First-principles data

1. NiLiNa3TeO6 in C2: r²SCAN+U V/N 11 Å3/atom